Calculated properties

Ba4SrInAl5 (space group P-6m2, #187)
functional: DFT (r2SCAN)
mean Bader charge (Ba): 1.04 e
mean Bader charge (Sr): 1.25 e
mean Bader charge (In): -2.13 e
mean Bader charge (Al): -0.66 e

Zr5Ir3 (space group P63/mcm)
functional: DFT (r2SCAN)
mean Bader charge (Zr): 1.40 e
mean Bader charge (Ir): -2.33 e

Ca3GaAs3 (space group Cmce, #64)
functional: r2SCAN+rVV10
mean Bader charge (Ca): 1.44 e
mean Bader charge (Ga): 0.47 e
mean Bader charge (As): -1.60 e

Mg14MnSn (space group Amm2, #38)
functional: DFT (r2SCAN)
mean Bader charge (Mn): -3.05 e
mean Bader charge (Sn): -2.63 e

Zr4Zn3 (space group I4/mmm, #139)
functional: DFT (r2SCAN)
mean Bader charge (Zr): 0.56 e
mean Bader charge (Zn): -0.75 e

BaSrSnSe4 (space group Ama2)
functional: r2SCAN+rVV10
mean Bader charge (Ba): 1.46 e
mean Bader charge (Sr): 1.55 e
mean Bader charge (Sn): 1.25 e
mean Bader charge (Se): -1.06 e

Ag2PdCl2F2 (space group Cmce, #64)
functional: DFT (r2SCAN)
mean Bader charge (Ag): 0.69 e
mean Bader charge (Pd): 0.88 e
mean Bader charge (Cl): -0.47 e
mean Bader charge (F): -0.66 e

ZnIn4Ga (space group I422)
functional: DFT (r2SCAN)
mean Bader charge (Zn): -0.14 e
mean Bader charge (In): 0.10 e
mean Bader charge (Ga): -0.28 e

CsKPbO3 (space group C2/c, #15)
functional: DFT (r2SCAN)
mean Bader charge (Cs): 0.84 e
mean Bader charge (K): 0.84 e
mean Bader charge (Pb): 1.92 e
mean Bader charge (O): -1.20 e

HfIr (space group P21/m, #11)
functional: DFT (r2SCAN)
mean Bader charge (Hf): 1.74 e
mean Bader charge (Ir): -1.74 e

Ca3PdBi3 (space group C2/m, #12)
functional: r2SCAN+rVV10
mean Bader charge (Ca): 1.37 e
mean Bader charge (Pd): -0.83 e
mean Bader charge (Bi): -1.10 e

YCuW2O8 (space group P-1, #2)
functional: DFT (r2SCAN)
mean Bader charge (Y): 2.36 e
mean Bader charge (Cu): 0.83 e
mean Bader charge (W): 3.08 e
mean Bader charge (O): -1.17 e

AgPd2(PO4)2 (space group Fddd)
functional: DFT (r2SCAN)
mean Bader charge (Ag): 1.02 e
mean Bader charge (Pd): 1.11 e
mean Bader charge (P): 3.86 e
mean Bader charge (O): -1.37 e

Ni3AlSi (space group C2/m)
functional: DFT (r2SCAN)
mean Bader charge (Ni): -0.79 e
mean Bader charge (Al): 2.01 e
mean Bader charge (Si): 0.36 e

VPdSi (space group Pnma, #62)
functional: DFT (r2SCAN)
mean Bader charge (V): 1.09 e
mean Bader charge (Pd): -1.05 e
mean Bader charge (Si): -0.04 e

BaPtZnIn2 (space group P4/nmm, #129)
functional: DFT (r2SCAN)
mean Bader charge (Ba): 1.29 e
mean Bader charge (Pt): -1.36 e
mean Bader charge (Zn): -0.26 e
mean Bader charge (In): 0.17 e

HfPd4Au5 (space group P-1, #2)
functional: DFT (r2SCAN)
mean Bader charge (Hf): 1.94 e
mean Bader charge (Pd): -0.15 e
mean Bader charge (Au): -0.27 e

ZrTaAlC (space group P-6m2, #187)
functional: DFT (r2SCAN)
mean Bader charge (Zr): 1.48 e
mean Bader charge (Ta): 1.14 e
mean Bader charge (Al): -0.57 e
mean Bader charge (C): -2.05 e

SrPdAgZn (space group R3m)
functional: DFT (r2SCAN)
mean Bader charge (Sr): 1.39 e
mean Bader charge (Pd): -0.93 e
mean Bader charge (Ag): -0.56 e
mean Bader charge (Zn): 0.11 e

Ba5P (space group C2/m)
functional: DFT (r2SCAN)
mean Bader charge (Ba): 0.41 e
mean Bader charge (P): -2.04 e

AgMg(SO4)2 (space group P-1, #2)
functional: DFT (r2SCAN)
mean Bader charge (Ag): 1.10 e
mean Bader charge (Mg): 1.80 e
mean Bader charge (S): 4.10 e
mean Bader charge (O): -1.39 e

FrRbSe2 (space group P-62m, #189)
functional: r2SCAN+rVV10
mean Bader charge (Fr): 0.77 e
mean Bader charge (Rb): 0.80 e
mean Bader charge (Se): -0.79 e

CsGeVI6 (space group C2, #5)
functional: r2SCAN+U+rVV10
mean Bader charge (Cs): 0.85 e
mean Bader charge (Ge): 0.78 e
mean Bader charge (V): 1.44 e
mean Bader charge (I): -0.51 e

Ca6Zn5Si (space group Cmmm, #65)
functional: DFT (r2SCAN)
mean Bader charge (Ca): 1.30 e
mean Bader charge (Zn): -1.18 e
mean Bader charge (Si): -1.91 e